Within r²SCAN+U, UNp2F11 (Ibam) is found to have a mean atomic volume of 18 Å³ per atom.
C10H10AuCl5N2 (Ibam, No. 72) was studied in r²SCAN+rVV10, where its mean atomic volume equals 13 Å³ per atom.
Within DFT-r2SCAN, Ir5In6 (Immm, No. 71) is found to have a mean atomic volume of 18 Å³ per atom.
ScSeI (Pmmn, No. 59) was studied in r²SCAN+rVV10, where its mean atomic volume equals 31 Å³ per atom.
CrNi2 (C2/m) was studied in DFT-r2SCAN, where its mean atomic volume equals 11 Å³ per atom.
Within r²SCAN+rVV10, Rb3Ca2USe6 (C2/m, No. 12) is found to have a mean atomic volume of 31 Å³ per atom.
Within DFT-r2SCAN, LaPdPtZn (R3m) is found to have a mean atomic volume of 21 Å³ per atom.
TlIn2AcI6 (R3, No. 146) was studied in r²SCAN+rVV10, where its mean atomic volume equals 47 Å³ per atom.